With LAK + Boltzmann transport with a constant relaxation time, we obtain for LaAu2Si2 (I4/mmm) (r2SCAN structure) (remark: the same calculation in r2SCAN missed its lab check on Hall coefficients for a constant mean free path) a weak-field ordinary Hall coefficient at 295 K with the magnetic field along the a axis of 2.84 ×10⁻¹⁰ m³/C, a low-field ordinary R_H (295 K, H ∥ c) of 0.405 ×10⁻¹⁰ m³/C and a direction-averaged ordinary low-field Hall coefficient R_H at 295 K (negative for electrons) of 2.03 ×10⁻¹⁰ m³/C.